the reaction Ru(acac)3* → Ru(acac)2* + acac* on Ru(0001) precovered with 0.6 acac per nm², 1.59 nm² cell, acac: acetylacetonate; harmonic transition-state theory on RPBE//rev-vdW-DF2 (remark: the barrier may be too high, as the path starts above the reactants' lowest state; DFT didn't follow the whole path; may be too fast, as any rise to the separated fragments isn't counted; the reactant is unbound in this method, so this means little); log10 of the forward rate constant in s⁻¹ (200 °C) 8.4; log10 of the forward rate constant in s⁻¹ (300 °C) 9.1; log10 of the forward rate constant in s⁻¹ (400 °C) 9.7
the reaction Mo((CH3)3CN)2(N(CH3)2)2* → Mo(CH3C(CH2)(CH3)N)((CH3)3CN)(N(CH3)2)2* + H* on Mo(111); harmonic transition-state theory on optB88-vdW//rev-vdW-DF2 (remark: the same calculation in rev-vdW-DF2 missed its lab check on barriers); log10 of the forward rate constant in s⁻¹ (200 °C) 7.9; log10 of the forward rate constant in s⁻¹ (300 °C) 8.8; log10 of the forward rate constant in s⁻¹ (400 °C) 9.4; log10 of the backward rate constant in s⁻¹ (300 °C, per site at unit coverages) 4.8; log10 of the reaction probability per collision from the gas (300 °C) 0.0
the reaction Ir(CH2CHCH2)3* + H* → Ir(CH2CHCH2)2* + CH3CHCH2* on Ir(211); harmonic transition-state theory on optB88-vdW//rev-vdW-DF2 (remark: the same calculation in rev-vdW-DF2 missed its lab check on barriers; a much lower path may exist; only an estimate, as no saddle converged); log10 of the forward rate constant in s⁻¹ (200 °C, per site at unit coverages) -4.7; log10 of the forward rate constant in s⁻¹ (300 °C, per site at unit coverages) -1.4; log10 of the forward rate constant in s⁻¹ (400 °C, per site at unit coverages) 0.9; log10 of the backward rate constant in s⁻¹ (300 °C, per site at unit coverages) -8.7
CH3NH2* → CH2NH2* + H* on C49 TiSi2(021) (Si-terminated, a < c < b setting); harmonic transition-state theory on rev-vdW-DF2 (remark: this method missed its lab check on barriers); log10 of the forward rate constant in s⁻¹ (200 °C) 1.0; log10 of the forward rate constant in s⁻¹ (300 °C) 2.8; log10 of the forward rate constant in s⁻¹ (400 °C) 4.1; log10 of the backward rate constant in s⁻¹ (300 °C, per site at unit coverages) -0.8; log10 of the reaction probability per collision from the gas (300 °C) -5.4
cyclo[CH(CH2CH3)CH2CH2CH2CH2]* + * → cyclo[C(CH2CH3)CH2CH2CH2CH2]* + H* over Rh(211); harmonic transition-state theory on optB88-vdW//rev-vdW-DF2 (remark: the same calculation in rev-vdW-DF2 missed its lab check on barriers); log10 of the forward rate constant in s⁻¹ (200 °C) 6.5; log10 of the forward rate constant in s⁻¹ (300 °C) 7.5; log10 of the forward rate constant in s⁻¹ (400 °C) 8.2; log10 of the backward rate constant in s⁻¹ (300 °C, per site at unit coverages) 5.9; log10 of the reaction probability per collision from the gas (300 °C) -0.1
NbI3_ads → NbI2_ads + I_ads on silicon-terminated NbSi2(10-12); harmonic transition-state theory on rev-vdW-DF2 (remark: this method missed its lab check on barriers; the surface itself rearranges); log10 of the forward rate constant in s⁻¹ (200 °C) 10.3; log10 of the forward rate constant in s⁻¹ (300 °C) 10.7; log10 of the forward rate constant in s⁻¹ (400 °C) 11.0; log10 of the backward rate constant in s⁻¹ (300 °C, per site at unit coverages) 8.5
reaction MoH(Cp)* → MoH* + (Cp)* on Si-terminated tetragonal MoSi2(112); harmonic transition-state theory on r2SCAN+rVV10//rev-vdW-DF2 (remark: the same calculation in rev-vdW-DF2 missed its lab check on barriers; no saddle, and the path may rise further); log10 of the forward rate constant in s⁻¹ (200 °C) -5.5; log10 of the forward rate constant in s⁻¹ (300 °C) -2.3; log10 of the forward rate constant in s⁻¹ (400 °C) 0.0
surface dissociation step CH3CH* + * → CH3C* + H* on Al/Co-terminated CoAl(110); harmonic transition-state theory on RPBE//rev-vdW-DF2; log10 of the forward rate constant in s⁻¹ (200 °C) 12.9; log10 of the forward rate constant in s⁻¹ (300 °C) 12.9; log10 of the forward rate constant in s⁻¹ (400 °C) 12.9; log10 of the backward rate constant in s⁻¹ (300 °C, per site at unit coverages) 5.5
WF4(a) → WF3(a) + F(a) on the W(110) facet; harmonic transition-state theory on r2SCAN+rVV10//rev-vdW-DF2 (remark: the same calculation in rev-vdW-DF2 missed its lab check on barriers); log10 of the forward rate constant in s⁻¹ (200 °C) 5.1; log10 of the forward rate constant in s⁻¹ (300 °C) 6.5; log10 of the forward rate constant in s⁻¹ (400 °C) 7.4; log10 of the backward rate constant in s⁻¹ (300 °C, per site at unit coverages) 4.0; log10 of the reaction probability per collision from the gas (300 °C) 0.0
SiCl3CH2CHCH2* → CH2CHCH2* + SiCl3* on Si-terminated IrSi(011) (lattice parameters b < a < c); harmonic transition-state theory on r2SCAN+rVV10//rev-vdW-DF2 (remark: the same calculation in rev-vdW-DF2 missed its lab check on barriers); log10 of the forward rate constant in s⁻¹ (200 °C) -3.1; log10 of the forward rate constant in s⁻¹ (300 °C) -0.1; log10 of the forward rate constant in s⁻¹ (400 °C) 2.0; log10 of the backward rate constant in s⁻¹ (300 °C, per site at unit coverages) -12.4; log10 of the reaction probability per collision from the gas (300 °C) -5.8
surface dissociation step CH3N(CH3)CH2CH2NCH3* + * → CH3N(CH3)CH2CHNCH3* + H* on Ni/Si-terminated NiSi(111); harmonic transition-state theory on optB88-vdW//rev-vdW-DF2 (remark: the same calculation in rev-vdW-DF2 missed its lab check on barriers); log10 of the forward rate constant in s⁻¹ (200 °C) 0.6; log10 of the forward rate constant in s⁻¹ (300 °C) 2.8; log10 of the forward rate constant in s⁻¹ (400 °C) 4.3; log10 of the backward rate constant in s⁻¹ (300 °C, per site at unit coverages) -1.5
scission of surface-bound CHNH2 into surface-bound NH2 and CH on the Co/Si termination of CoSi(100); harmonic transition-state theory on optB88-vdW//rev-vdW-DF2 (remark: the same calculation in rev-vdW-DF2 missed its lab check on barriers); log10 of the forward rate constant in s⁻¹ (200 °C) 0.7; log10 of the forward rate constant in s⁻¹ (300 °C) 3.0; log10 of the forward rate constant in s⁻¹ (400 °C) 4.6; log10 of the backward rate constant in s⁻¹ (300 °C, per site at unit coverages) -1.4
the reaction AlH(CH3)2Cl* + Ti(CH3)Cl2* → Ti(CH3)2Cl2* + AlH(CH3)Cl* on Al-terminated γ-TiAl(110); harmonic transition-state theory on RPBE//rev-vdW-DF2 (remark: a bond is so stretched that an adsorbate may be little more than its pieces; may include the slab's own magnetism; close to its periodic image, so may depend on the cell's size; a lower path, on which other bonds change too, may exist; the barrier may be far too high, as the path may not begin at the reactant's lowest pose; only an estimate, as no saddle converged); log10 of the forward rate constant in s⁻¹ (200 °C, per site at unit coverages) 2.0; log10 of the forward rate constant in s⁻¹ (300 °C, per site at unit coverages) 3.9; log10 of the forward rate constant in s⁻¹ (400 °C, per site at unit coverages) 5.2